DFT results

With r2SCAN, we obtain for Sr₂Pd₂Cu (space group C2/c) a mean Bader charge (Sr) of 1.29 e, a mean Bader charge (Pd) of -1.07 e and a mean Bader charge (Cu) of -0.45 e.

Calculations on Hf₃Ti₂Pt₃ (space group P6₃/mcm) with r2SCAN yield a mean Bader charge (Hf) of 1.51 e, a mean Bader charge (Ti) of 1.31 e and a mean Bader charge (Pt) of -2.38 e.

With r2SCAN, we obtain for ZrTi5Mn4 (space group P4/mmm) a mean Bader charge (Zr) of -0.08 e, a mean Bader charge (Ti) of 0.99 e and a mean Bader charge (Mn) of -1.22 e.

Calculations on Ba3Ca3As4P2 (space group P-62m) with r²SCAN+rVV10 yield a mean Bader charge (Ba) of 1.29 e, a mean Bader charge (Ca) of 1.43 e, a mean Bader charge (As) of -1.35 e and a mean Bader charge (P) of -1.39 e.

With r²SCAN+rVV10, we obtain for Tl₄OIF (space group P2₁/m) a mean Bader charge (Tl) of 0.65 e, a mean Bader charge (O) of -1.18 e, a mean Bader charge (I) of -0.59 e and a mean Bader charge (F) of -0.81 e.

With r2SCAN, we obtain for Mg₆AlO₈ (space group Fm-3m) a mean Bader charge (Mg) of 1.75 e, a mean Bader charge (Al) of 2.57 e and a mean Bader charge (O) of -1.63 e.

Calculations on Sc₇Pt₃ (space group P6₃mc) with r2SCAN yield a mean Bader charge (Sc) of 1.25 e and a mean Bader charge (Pt) of -2.92 e.

Calculations on CuMn₃Cr₈S₁₆ (space group R3m) with r2SCAN yield a mean Bader charge (Cu) of 0.63 e, a mean Bader charge (Mn) of 1.26 e, a mean Bader charge (Cr) of 1.41 e and a mean Bader charge (S) of -0.98 e.

Calculations on C6H6O3 (space group P-1) with r²SCAN+rVV10 yield a mean Bader charge (C) of 0.43 e, a mean Bader charge (H) of 0.18 e and a mean Bader charge (O) of -1.22 e.

Calculations on MgRh₃Ga₂ (space group P4/mmm) with r2SCAN yield a mean Bader charge (Mg) of 1.59 e, a mean Bader charge (Rh) of -0.96 e and a mean Bader charge (Ga) of 0.65 e.

With r2SCAN, we obtain for MoGe (space group P213) a mean Bader charge (Mo) of 0.40 e and a mean Bader charge (Ge) of -0.40 e.

Calculations on Rb₂(H₃PO₄)(SeO₄) (space group Pc) with r2SCAN yield a mean Bader charge (Rb) of 0.91 e, a mean Bader charge (H) of 0.67 e, a mean Bader charge (P) of 3.87 e, a mean Bader charge (Se) of 2.95 e and a mean Bader charge (O) of -1.33 e.

With r²SCAN+rVV10, we obtain for Sr₆Bi₂P (space group P2₁/c) a mean Bader charge (Bi) of -2.19 e and a mean Bader charge (P) of -2.11 e.

Calculations on Sr₂TaVO₆ (space group P2₁/c) with r²SCAN+U yield a mean Bader charge (Sr) of 1.63 e, a mean Bader charge (Ta) of 2.95 e, a mean Bader charge (V) of 1.99 e and a mean Bader charge (O) of -1.37 e.

Calculations on Nb₃Te₄ (space group P6₃/m) with r²SCAN+rVV10 yield a mean Bader charge (Nb) of 0.98 e and a mean Bader charge (Te) of -0.74 e.

Calculations on ZnRuSbO₆ (space group P4₂nm) with r2SCAN yield a mean Bader charge (Zn) of 1.45 e, a mean Bader charge (Ru) of 2.20 e, a mean Bader charge (Sb) of 3.08 e and a mean Bader charge (O) of -1.12 e.